Compound	System	Functional	Remark	Defect formation energy E^f for a mid-gap Fermi level [eV]
α-zinc metaphosphate	In at the Zn position, optimal growth conditions for forming the defect	r2SCAN with HSE06 band edges	further charges may be stable	0.17